Computed values

crystal & system & method & remark & result \\
\hline
amorphous SiO2 with 4.1 Si-CH3 per nm² & etch step (*O)2Si(CH3)2 + H2O(g) → (*O)2Si(CH3)(OH) + CH4(g) (H2O replacing CH3), at the Si that starts bonded to O at 1.64, O at 1.65, C at 1.84 and C at 1.85 Å, whose 1.85 Å bond breaks, 1.45 nm² cell & HSE06-D3(BJ)//r2SCAN+rVV10 & not checked against measurements; may include the release of crowding strain; one patch of a glass that a learned potential made; one site of one small amorphous model & reaction energy (from the separated reactants to the separated products) -1.11 eV; reaction energy (from the separated reactants to the adsorbed products, before desorption) -1.40 eV \\
reaction Ru(CH2)Cp(CO)2* → RuCp(CO)2* + CH2* on Ru(0001) & - & RPBE//rev-vdW-DF2 & this method puts whole depositions too far uphill & reaction energy (each species adsorbed separately) -0.80 eV \\